First-principles data

According to r2SCAN molecular dynamics, one impact of a neutral 25 eV Ar atom on Cl-modified Si(100) (10.2 Cl nm⁻² added to the bare p(2×2) buckled-dimer reconstruction) (target at 0 K, bombarded at normal incidence, line of incidence 1.95 Å from Cl (1.1 Å below the surface) and 1.75 Å from Si (4.3 Å below), depth zero at the highest host atom, negative on the vacuum side) (remark: one trajectory, not a mean) has a gain in potential energy (at 1.2 fs) of -0.03 eV, a gain in potential energy (at 7.1 fs) of 0.04 eV, a gain in potential energy (at 13 fs) of 0.59 eV, a gain in potential energy (at 19.1 fs) of 2.53 eV, a gain in potential energy (at 25.5 fs) of 5.04 eV and a gain in potential energy (at 32.4 fs) of 4.32 eV.

According to r²SCAN, interstitial H adjacent to a Zn vacancy defect in InGaZnO4 [P2/m, no. 10] (Ga and Zn ordered in rows, charge -1, Cs symmetry, local vibrational mode: the highest of 3, mainly a stretch of O-H) has an anharmonic fundamental wavenumber (along this mode alone) of 3344 cm-1, an anharmonic first-overtone wavenumber of 6495 cm-1, an anharmonic fundamental wavenumber (with D in place of H) of 2472 cm-1, an anharmonic H/D wavenumber ratio of 1.353 and an anharmonic change of the wavenumber (from the harmonic one) of -5.3 %.

According to r2SCAN with semicore states, an O atom (bonded to 1 Ga and 2 Zn at 1.79 to 1.95 Å) in amorphous Ga-Zn-O with Ga:Zn = 1:1 (quenched, defect-free, sample ID 2) (remark: such values missed their lab check; a learned potential made the glass; the sign means little, as η is near 1) has a quadrupole coupling C_Q of ¹⁷O of -4.74 MHz.

At the RPBE on rescaled r2SCAN geometries level, a free-standing 0.68 nm thick (110) film of Ir [Fm-3m] (5 atomic layers, with 9.5 N atoms/nm² adsorbed in an ordered layer on the top face, 300 K, current along [001]) (remark: not checked against measurements; for the clean film: functionals differ widely on its moments) shows a ratio to the clean film's ballistic conductance (along the same crystal direction) of 0.688.

According to ωB97M(2)//PBE0-D3(BJ), the gas-phase reaction [HfEt4]2 → 2 HfEt4 (remark: not checked against measurements) has a dissociation enthalpy at 298 K of 80.6 kJ/mol.

At the LC-ωPBE-D3(BJ)/SMD//B3LYP-D4 level, the splitting in aqueous solution, by the F⁻ anion with the NH4⁺ cation, of the Si–N bond in the SiF3-NHSiH3 cluster used to model silicon nitride (3 additional explicit water molecules, 1 M preassociated etchant, associative pathway) (remark: this method missed its lab check; ωB97M-V's Si-N barriers are far below those from measured etch rates) shows a Gibbs energy barrier at 25 °C (largest rise from the reactants or any minimum reached first) of 39.8 kJ/mol and a log10 of the Eyring rate per bond in s⁻¹ (25 °C, 1 mol/L of preassociated etchant) of 5.8.

According to r²SCAN, the hcp Ru(0001) / 4 atomic planes of hcp Re(0001) / hcp Ru(0001) junction (listed from the bottom up, strained by up to 1.3%, close-packed rows parallel) (remark: an idealized interface) has an interlayer spacing (between the lower Ru and the Re) of 2.13 Å and a shortest Ru-Re distance (between the lower Ru and the Re) of 2.65 Å.

At the optB88-vdW//r2SCAN+rVV10 level, diethylzinc adsorbed on a full inhibitor layer of (dimethylamino)trimethylsilane (bound by SiMe3(NMe2) → SiC5H14N* + ½ H2; 2.0 per nm²) on bare (110) face of molybdenum (A = 1.54 nm² per cell) (remark: not checked against measurements; the adsorbed precursor has a lower state, perhaps behind a barrier; the inhibitors move aside, over an unknown barrier) shows a molecular adsorption energy (negative if bound) of -1.01 eV.

At the LAK on r2SCAN geometries level, a Ga atom (bonded to 4 O; 3.62 Å from the defect) at an O vacancy (charge +2; the missing O was bonded to 1 Ga and 2 Zn; nearest metals Zn at 2.4 Å, Zn at 2.6 Å, Ga at 2.8 Å, Ga at 3.4 Å and Ga at 3.4 Å) in amorphous In-Ga-Zn-O (In:Ga:Zn = 1:3:2) (remark: such values missed their lab check; a learned potential made the glass) shows a quadrupole coupling C_Q of ⁷¹Ga of -15.2 MHz.

At the HSE06//r2SCAN+rVV10 level, the removal of one surface atom as AlBr3(g) on initially clean (0001) facet of α-phase Al2O3 with HBr adsorbed to a surface density of 2.9 × 10¹⁴ molecules/cm² (surface area of 1.37 nm² per cell) (remark: not checked against measurements; an upper bound) shows a removal energy (at the easiest site found, with any ligands taken from the surface) of 6.44 eV.

At the ωB97M(2)//PBE0-D3(BJ) level, the gas-phase reaction SeMeCl → SeMe + Cl shows a bond dissociation enthalpy at 298 K of 257.8 kJ/mol.

According to r²SCAN, Al [Fm-3m, no. 225] (compressive loading in the [111] direction, uniaxial stress state) has a transverse strain (perpendicular to the load and to [1-10], at 0.8% compressive strain) of 0.2 %, a transverse strain (perpendicular to the load and to [1-10], at 2% compressive strain) of 0.6 %, a transverse strain (perpendicular to the load and to [1-10], at 4% compressive strain) of 1.3 %, a transverse strain (perpendicular to the load and to [1-10], at 6% compressive strain) of 2.2 %, a transverse strain (perpendicular to the load and to [1-10], at 8% compressive strain) of 3.1 % and a transverse strain (perpendicular to the load and to [1-10], at 10% compressive strain) of 4.2 %.

According to scalar-relativistic ωB97M-V, the isolated neutral I–Cs diatomic system (head-on impact, CM-frame energies, lowest electronic state obtained) (remark: not checked against measurements) has a distance of closest approach (at 1 eV) of 2.374 Å, a distance of closest approach (at 3 eV) of 2.268 Å, a distance of closest approach (at 10 eV) of 2.041 Å, a distance of closest approach (at 30 eV) of 1.733 Å, a distance of closest approach (at 100 eV) of 1.355 Å and a distance of closest approach (at 300 eV) of 1.040 Å.

According to scalar-relativistic r2SCAN, the isolated neutral Sc–Tc diatomic system (lowest-energy state found, classical scattering from the repulsive branch, Sc incident on Tc at rest, as a function of laboratory energy) (remark: not checked against measurements) has a nuclear stopping cross section (at 146 eV) of 230 eV Å², a nuclear stopping cross section (at 438 eV) of 447 eV Å², a nuclear stopping cross section (at 1459 eV) of 832 eV Å² and a nuclear stopping cross section (at 4378 eV) of 1250 eV Å².

According to LAK on r2SCAN geometries, a Ga atom (neighbours O at 1.88, 1.92, 2.00, 2.01 and 2.03 Å; nearest metal Ga at 2.85 Å; 4.36 Å from the defect) at an O vacancy holding two H (charge +1; as H2; the missing O was bonded to 3 Ga; nearest metals Ga at 1.7 Å, Ga at 2.6 Å, Ga at 2.8 Å, Ga at 2.9 Å and Ga at 3.4 Å) in amorphous Ga-Zn-O with Ga:Zn = 5:1 (remark: a learned potential made the glass; this form is never the stable one in HSE06) has a net s spin on the atom (in its PAW sphere) of 0.004 electrons, a net p spin on the atom (in its PAW sphere) of 0.003 electrons and a net d spin on the atom (in its PAW sphere) of 0.001 electrons.

At the r2SCAN+rVV10 level, (001)-oriented polar orthorhombic Hf0.5Zr0.5O2 (space group Pca2_1) between short-circuited (110)-oriented molybdenum electrodes (8 cation planes thick, ordered alloy, bcc Mo strained to fit the film, abrupt single-domain model, polarization counted from cubic fluorite, with 1/2 O removed and 1/2 F added for each outermost cation at its top interface, polarized away from the top interface) (remark: not checked against measurements) shows a shift of the top interface's electron barrier from the stoichiometric interface's of -0.07 eV.